Calculated properties

According to RPBE//rev-vdW-DF2, the reaction Hf(CpH)(NH2)Cl2* → Hf(CpH)Cl2* + NH2* on Hf/N-terminated HfN(100) (remark: this method puts whole depositions too far uphill) has a reaction energy with each species adsorbed separately of 0.47 eV. According to r2SCAN ΔSCF on r2SCAN+rVV10 geometries, an N atom (bonded to 2 C and Ta; N-C 1.43 to 1.45 Å, N-Ta 2.04 Å; one of 4 alike) of intact adsorbed Ta(NMe2)5 on clean C54 TiSi2(001) surface (surface concentration Γ = 0.64 nm⁻²) (remark: not checked against measurements; the thin slab distorts; the surface is metastable, as it has a lower form; at best metastable, as a reacted form is lower) has an initial-state part of the N 1s shift (relative to N bonded to 2 C and Ta in gaseous Ta(NMe2)5, a mean over 4 such atoms, after adding the adsorbate-free surface's work function) of 0.98 eV. At the PBEsol level, polar orthorhombic (Pca21) HfO2 with Tb on 6.25% of the cation sites and compensating vacancies on 1.56% of the O sites (unstressed, one Hf30Tb2O63 SQS, +P to −P along the lowest unconstrained path located, 32 f.u. switched) (remark: not checked against measurements) shows a ferroelectric switching energy barrier of 49.7 meV per formula unit. At the r2SCAN+rVV10 level, the ligand transfer F* + GaCl3 → Cl* + GaFCl2, which hands Cl to a top Si atom (originally bonded to 3 O and 1 F) on (101) surface of α-cristobalite SiO2 with 4.9 F/nm² (1.63 nm² slab cell) shows a length of the newly formed Cl-Si bond in the product of 2.01 Å.